{"formula": "gaseous VCl", "case": "name: vanadium monochloride", "xc": "binary-encounter-Bethe (BEB) theory on Hartree-Fock orbitals with an ωB97M-V threshold", "remark": "not checked against measurements; its ionization threshold is unsure; Hartree-Fock's electronic state may differ from DFT's", "electron-impact ionization rate coefficient (Maxwellian electrons, kT = 2 eV) [m³/s]": 6.5e-16, "electron-impact ionization rate coefficient (Maxwellian electrons, kT = 3 eV) [m³/s]": 3.6e-15, "electron-impact ionization rate coefficient (Maxwellian electrons, kT = 5 eV) [m³/s]": 1.7e-14, "electron-impact ionization rate coefficient (Maxwellian electrons, kT = 10 eV) [m³/s]": 6.7e-14}
{"formula": "gaseous Pt(acac)2", "case": "name: bis(acetylacetonato)platinum", "xc": "binary-encounter-Bethe (BEB) theory on Hartree-Fock orbitals with an ωB97M-V threshold", "remark": "not checked against measurements; Hartree-Fock's electronic state may differ from DFT's", "electron-impact ionization rate coefficient (Maxwellian electrons, kT = 2 eV) [m³/s]": 9.3e-16, "electron-impact ionization rate coefficient (Maxwellian electrons, kT = 3 eV) [m³/s]": 6.4e-15, "electron-impact ionization rate coefficient (Maxwellian electrons, kT = 5 eV) [m³/s]": 4e-14, "electron-impact ionization rate coefficient (Maxwellian electrons, kT = 10 eV) [m³/s]": 2.1e-13}
{"formula": "gaseous SiMe2I2", "case": "name: diiododimethylsilane", "xc": "binary-encounter-Bethe (BEB) theory on Hartree-Fock orbitals with an ωB97M-V threshold", "remark": "not checked against measurements", "electron-impact ionization rate coefficient (Maxwellian electrons, kT = 2 eV) [m³/s]": 8e-16, "electron-impact ionization rate coefficient (Maxwellian electrons, kT = 3 eV) [m³/s]": 5.9e-15, "electron-impact ionization rate coefficient (Maxwellian electrons, kT = 5 eV) [m³/s]": 3.4e-14, "electron-impact ionization rate coefficient (Maxwellian electrons, kT = 10 eV) [m³/s]": 1.6e-13}
{"formula": "gaseous CF3CHFCF3", "case": "name: 1,1,1,2,3,3,3-heptafluoropropane", "xc": "binary-encounter-Bethe (BEB) theory on Hartree-Fock orbitals with an ωB97M-V threshold", "remark": "not checked against measurements; its ionization threshold is unsure", "electron-impact ionization rate coefficient (Maxwellian electrons, kT = 2 eV) [m³/s]": 1.2e-17, "electron-impact ionization rate coefficient (Maxwellian electrons, kT = 3 eV) [m³/s]": 2.3e-16, "electron-impact ionization rate coefficient (Maxwellian electrons, kT = 5 eV) [m³/s]": 3.2e-15, "electron-impact ionization rate coefficient (Maxwellian electrons, kT = 10 eV) [m³/s]": 3.3e-14}
{"formula": "gaseous BMe(NH2)2", "case": "name: diamino(methyl)borane", "xc": "binary-encounter-Bethe (BEB) theory on Hartree-Fock orbitals with an ωB97M-V threshold", "remark": "not checked against measurements", "electron-impact ionization rate coefficient (Maxwellian electrons, kT = 2 eV) [m³/s]": 2.3e-16, "electron-impact ionization rate coefficient (Maxwellian electrons, kT = 3 eV) [m³/s]": 1.8e-15, "electron-impact ionization rate coefficient (Maxwellian electrons, kT = 5 eV) [m³/s]": 1.2e-14, "electron-impact ionization rate coefficient (Maxwellian electrons, kT = 10 eV) [m³/s]": 6.4e-14}
{"formula": "gaseous Rh(NH3)", "case": "name: amminerhodium", "xc": "binary-encounter-Bethe (BEB) theory on Hartree-Fock orbitals with an ωB97M-V threshold", "remark": "not checked against measurements; Hartree-Fock's electronic state may differ from DFT's", "electron-impact ionization rate coefficient (Maxwellian electrons, kT = 2 eV) [m³/s]": 2e-15, "electron-impact ionization rate coefficient (Maxwellian electrons, kT = 3 eV) [m³/s]": 8e-15, "electron-impact ionization rate coefficient (Maxwellian electrons, kT = 5 eV) [m³/s]": 2.9e-14, "electron-impact ionization rate coefficient (Maxwellian electrons, kT = 10 eV) [m³/s]": 9.5e-14}
{"formula": "gaseous IrFCl2", "case": "name: dichlorofluoroiridium", "xc": "binary-encounter-Bethe (BEB) theory on Hartree-Fock orbitals with an ωB97M-V threshold", "remark": "not checked against measurements; Hartree-Fock's electronic state may differ from DFT's", "electron-impact ionization rate coefficient (Maxwellian electrons, kT = 2 eV) [m³/s]": 1.3e-16, "electron-impact ionization rate coefficient (Maxwellian electrons, kT = 3 eV) [m³/s]": 1.4e-15, "electron-impact ionization rate coefficient (Maxwellian electrons, kT = 5 eV) [m³/s]": 1.1e-14, "electron-impact ionization rate coefficient (Maxwellian electrons, kT = 10 eV) [m³/s]": 6.7e-14}
{"formula": "gaseous Te(SiMe3)F", "case": "name: fluoro(trimethylsilyl)tellurium", "xc": "binary-encounter-Bethe (BEB) theory on Hartree-Fock orbitals with an ωB97M-V threshold", "remark": "not checked against measurements", "electron-impact ionization rate coefficient (Maxwellian electrons, kT = 2 eV) [m³/s]": 7.5e-16, "electron-impact ionization rate coefficient (Maxwellian electrons, kT = 3 eV) [m³/s]": 4.8e-15, "electron-impact ionization rate coefficient (Maxwellian electrons, kT = 5 eV) [m³/s]": 2.7e-14, "electron-impact ionization rate coefficient (Maxwellian electrons, kT = 10 eV) [m³/s]": 1.3e-13}
{"formula": "gaseous AlH2(SiH3)", "case": "name: dihydrido(silyl)aluminium", "xc": "binary-encounter-Bethe (BEB) theory on Hartree-Fock orbitals with an ωB97M-V threshold", "remark": "not checked against measurements", "electron-impact ionization rate coefficient (Maxwellian electrons, kT = 2 eV) [m³/s]": 3e-16, "electron-impact ionization rate coefficient (Maxwellian electrons, kT = 3 eV) [m³/s]": 2.5e-15, "electron-impact ionization rate coefficient (Maxwellian electrons, kT = 5 eV) [m³/s]": 1.5e-14, "electron-impact ionization rate coefficient (Maxwellian electrons, kT = 10 eV) [m³/s]": 7.3e-14}
{"formula": "gaseous RuCl(CO)", "case": "name: carbonylchlororuthenium", "xc": "binary-encounter-Bethe (BEB) theory on Hartree-Fock orbitals with an ωB97M-V threshold", "remark": "not checked against measurements; Hartree-Fock's electronic state may differ from DFT's; a ground state's spin is unsure", "electron-impact ionization rate coefficient (Maxwellian electrons, kT = 2 eV) [m³/s]": 3.3e-16, "electron-impact ionization rate coefficient (Maxwellian electrons, kT = 3 eV) [m³/s]": 2.5e-15, "electron-impact ionization rate coefficient (Maxwellian electrons, kT = 5 eV) [m³/s]": 1.6e-14, "electron-impact ionization rate coefficient (Maxwellian electrons, kT = 10 eV) [m³/s]": 7.7e-14}
{"formula": "gaseous BClI", "case": "name: chloroiodoboron", "xc": "binary-encounter-Bethe (BEB) theory on Hartree-Fock orbitals with an ωB97M-V threshold", "remark": "not checked against measurements", "electron-impact ionization rate coefficient (Maxwellian electrons, kT = 2 eV) [m³/s]": 4.8e-16, "electron-impact ionization rate coefficient (Maxwellian electrons, kT = 3 eV) [m³/s]": 3.2e-15, "electron-impact ionization rate coefficient (Maxwellian electrons, kT = 5 eV) [m³/s]": 1.8e-14, "electron-impact ionization rate coefficient (Maxwellian electrons, kT = 10 eV) [m³/s]": 8.3e-14}
{"formula": "gaseous HfCl(NMe2)2", "case": "name: chlorobis(dimethylamido)hafnium", "xc": "binary-encounter-Bethe (BEB) theory on Hartree-Fock orbitals with an ωB97M-V threshold", "remark": "not checked against measurements; Hartree-Fock's electronic state may differ from DFT's", "electron-impact ionization rate coefficient (Maxwellian electrons, kT = 2 eV) [m³/s]": 1.4e-15, "electron-impact ionization rate coefficient (Maxwellian electrons, kT = 3 eV) [m³/s]": 7.3e-15, "electron-impact ionization rate coefficient (Maxwellian electrons, kT = 5 eV) [m³/s]": 3.7e-14, "electron-impact ionization rate coefficient (Maxwellian electrons, kT = 10 eV) [m³/s]": 1.7e-13}
{"formula": "gaseous MgMe(OH)", "case": "name: hydroxo(methyl)magnesium", "xc": "binary-encounter-Bethe (BEB) theory on Hartree-Fock orbitals with an ωB97M-V threshold", "remark": "not checked against measurements", "electron-impact ionization rate coefficient (Maxwellian electrons, kT = 2 eV) [m³/s]": 2.2e-16, "electron-impact ionization rate coefficient (Maxwellian electrons, kT = 3 eV) [m³/s]": 1.8e-15, "electron-impact ionization rate coefficient (Maxwellian electrons, kT = 5 eV) [m³/s]": 1.1e-14, "electron-impact ionization rate coefficient (Maxwellian electrons, kT = 10 eV) [m³/s]": 5.6e-14}
{"formula": "gaseous SiMe2(OMe)2", "case": "name: dimethoxydimethylsilane", "xc": "binary-encounter-Bethe (BEB) theory on Hartree-Fock orbitals with an ωB97M-V threshold", "remark": "not checked against measurements", "electron-impact ionization rate coefficient (Maxwellian electrons, kT = 2 eV) [m³/s]": 2.1e-16, "electron-impact ionization rate coefficient (Maxwellian electrons, kT = 3 eV) [m³/s]": 2.1e-15, "electron-impact ionization rate coefficient (Maxwellian electrons, kT = 5 eV) [m³/s]": 1.6e-14, "electron-impact ionization rate coefficient (Maxwellian electrons, kT = 10 eV) [m³/s]": 1e-13}
{"formula": "gaseous Pt(CO)3", "case": "name: tricarbonylplatinum", "xc": "binary-encounter-Bethe (BEB) theory on Hartree-Fock orbitals with an ωB97M-V threshold", "remark": "not checked against measurements; Hartree-Fock's electronic state may differ from DFT's", "electron-impact ionization rate coefficient (Maxwellian electrons, kT = 2 eV) [m³/s]": 3.5e-16, "electron-impact ionization rate coefficient (Maxwellian electrons, kT = 3 eV) [m³/s]": 2.6e-15, "electron-impact ionization rate coefficient (Maxwellian electrons, kT = 5 eV) [m³/s]": 1.6e-14, "electron-impact ionization rate coefficient (Maxwellian electrons, kT = 10 eV) [m³/s]": 8.2e-14}
{"formula": "gaseous TeBr3", "case": "name: tellurium tribromide", "xc": "binary-encounter-Bethe (BEB) theory on Hartree-Fock orbitals with an ωB97M-V threshold", "remark": "not checked against measurements", "electron-impact ionization rate coefficient (Maxwellian electrons, kT = 2 eV) [m³/s]": 5.7e-16, "electron-impact ionization rate coefficient (Maxwellian electrons, kT = 3 eV) [m³/s]": 4.5e-15, "electron-impact ionization rate coefficient (Maxwellian electrons, kT = 5 eV) [m³/s]": 2.8e-14, "electron-impact ionization rate coefficient (Maxwellian electrons, kT = 10 eV) [m³/s]": 1.3e-13}